Calculated properties

Cs3H2F (space group Immm, orthorhombic), under biaxial strain of +1.5% in the (001) plane, other dimensions fixed by PBEsol+D3(BJ) => strain-induced change in total energy 1.505 meV/atom, ⟨σ∥⟩ (tension positive) 0.570 GPa
YAl2 (yttrium dialuminide) (space group P6/mmm, hexagonal), (0001)-plane biaxial strain: -1% by HSE06 (remark: doubtful) => strain-induced change in total energy 2.563 meV/atom
Hf2Ge (space group I4/mcm), -2% biaxial strain in the (001) plane by HSE06 (remark: doubtful) => strain-induced change in total energy 12.45 meV/atom
YScIn2N4 (space group P4mm, tetragonal), (001)-plane biaxial strain: -2% by r2SCAN => strain-induced change in total energy 10.09 meV/atom, ⟨σ∥⟩ (tension positive) -6.410 GPa
Mo4W5 (space group P-3m1), +4.5% shear strain between [1-100] and [0001] by HSE06 (remark: doubtful) => strain-induced change in total energy 17.02 meV/atom
NaLi3B2F10 (space group C2/m, monoclinic), (001)-plane biaxial strain: -0.5% by BEEF-vdW => strain-induced change in total energy 0.303 meV/atom, ⟨σ∥⟩ (tension positive) -0.413 GPa
BeZnSe2 (space group R3m), +3% uniaxial strain along [0001] by r2SCAN => strain-induced change in total energy 7.109 meV/atom, uniaxial stress (tension positive) 3.872 GPa
Mn2Ge (space group P6_3/mmc, hexagonal), under biaxial strain of +1% in the (0001) plane, other dimensions fixed by SevenNet-0 (machine-learned potential) => strain-induced change in total energy 1.895 meV/atom, ⟨σ∥⟩ (tension positive) 2.294 GPa
MgB2SeS3 (space group Cm), +0.75% biaxial strain in the (100) plane by PBEsol => strain-induced change in total energy 0.678 meV/atom, ⟨σ∥⟩ (tension positive) 0.823 GPa
B3As2Sb (space group Imm2, orthorhombic), +1.5% axial strain in the [010] direction by r2SCAN => strain-induced change in total energy 2.863 meV/atom, uniaxial stress (tension positive) 4.047 GPa
two-layer pseudowollastonite (CaSiO3) (space group C2/c), +2% biaxial strain in the (001) plane, other dimensions held by MACE-MPA-0 (machine-learned potential) => strain-induced change in total energy 5.141 meV/atom, ⟨σ∥⟩ (tension positive) 2.859 GPa
InAlN2 (space group P3m1, trigonal), +1% axial strain in the [0001] direction by PET-MAD-S 1.6 (machine-learned potential) => strain-induced change in total energy 1.270 meV/atom, uniaxial stress (tension positive) 3.131 GPa
BiCuO4 (space group Cmmm), +0.5% biaxial strain in the (001) plane by PET-OMat-S (machine-learned potential) => strain-induced change in total energy 0.348 meV/atom, ⟨σ∥⟩ (tension positive) 0.921 GPa
ZrGeSb (space group P4/nmm), +2% uniaxial strain along [001], other dimensions held by SevenNet-l3i5 (machine-learned potential) => strain-induced change in total energy 4.742 meV/atom, uniaxial stress (tension positive) 3.451 GPa
HgPbSe2 (space group P-4m2, tetragonal), (110)-plane biaxial strain: +2% by PET-OMat-S (machine-learned potential) => strain-induced change in total energy 1.695 meV/atom, ⟨σ∥⟩ (tension positive) 0.348 GPa
Li2NaTaS4 (space group P-42m), +4.5% biaxial strain in the (001) plane by LDA => strain-induced change in total energy 10.35 meV/atom, ⟨σ∥⟩ (tension positive) 1.143 GPa
AlN (aluminum nitride) (space group F-43m, cubic), under +1.12% shear between [110] and [001] by MEAM (force field) => strain-induced change in total energy 0.400 meV/atom, τ 1.100 GPa
MgCN2 (magnesium cyanamide) (space group R-3m, rhombohedral), +0.5% axial strain in the [0001] direction by CHGNet 0.3.0 (machine-learned potential) => strain-induced change in total energy 0.206 meV/atom, uniaxial stress (tension positive) 1.244 GPa
In2Ga2As3Sb (space group P3m1, trigonal), (0001)-plane biaxial strain: +1% by GFN1-xTB (tight binding) => strain-induced change in total energy 1.499 meV/atom, ⟨σ∥⟩ (tension positive) 0.898 GPa
Cu3AsTe2Se2 (space group C2, monoclinic), +3% strain along [001], no Poisson relaxation by HSE06 => strain-induced change in total energy 5.061 meV/atom, uniaxial stress (tension positive) 2.211 GPa
thortveitite-type indium disilicate, -1.6% axial strain in the [010] direction by PBEsol => strain-induced change in total energy 1.232 meV/atom, uniaxial stress (tension positive) -2.034 GPa
Pb3O4 (lead(II,IV) oxide) (space group Pbam, orthorhombic), (100)-plane biaxial strain: +1.5% by r2SCAN => strain-induced change in total energy 3.534 meV/atom, ⟨σ∥⟩ (tension positive) 2.145 GPa
zinc-blende InP (space group F-43m), +2% biaxial strain in the (110) plane, other dimensions held by LDA+SOC => strain-induced change in total energy 10.03 meV/atom, ⟨σ∥⟩ (tension positive) 3.108 GPa
Ga2SeTe2 (space group Imm2, orthorhombic), (001)-plane biaxial strain: +3% by LDA => strain-induced change in total energy 9.680 meV/atom, ⟨σ∥⟩ (tension positive) 1.833 GPa
WPt2 (space group Immm), -2.25% uniaxial strain along [100] by r2SCAN (remark: doubtful) => strain-induced change in total energy 10.33 meV/atom
Cu3TaS3Te (space group R3m, rhombohedral), under +2.25% shear between [0001] and [1-100] by PBEsol => strain-induced change in total energy 1.184 meV/atom, τ 0.795 GPa
InGa2N3 (space group P3m1, trigonal), (0001)-plane biaxial strain: +2.4% by SevenNet-l3i5 (machine-learned potential) => strain-induced change in total energy 14.55 meV/atom, ⟨σ∥⟩ (tension positive) 7.114 GPa
Ba3OS2 (space group P-3m1, trigonal), +1.6% axial strain in the [1-100] direction by r2SCAN => strain-induced change in total energy 1.012 meV/atom, uniaxial stress (tension positive) 0.696 GPa
YSc5WO12 (space group P1, triclinic), (001)-plane biaxial strain: -1% by r2SCAN => strain-induced change in total energy 2.223 meV/atom, ⟨σ∥⟩ (tension positive) -3.081 GPa
Ba2HfZrO6 (space group Fm-3m, cubic), (001)-plane biaxial strain: -1% by MACE-MPA-0+D3(BJ) (machine-learned potential) => strain-induced change in total energy 3.343 meV/atom, ⟨σ∥⟩ (tension positive) -3.678 GPa
GaAl4N5 (space group Imm2, orthorhombic), +0.5% axial strain in the [100] direction by r2SCAN => strain-induced change in total energy 0.202 meV/atom, uniaxial stress (tension positive) 1.661 GPa
ZnSe (zinc(II) selenide), +1.5% axial strain in the [111] direction by GAM => strain-induced change in total energy 1.272 meV/atom, uniaxial stress (tension positive) 1.215 GPa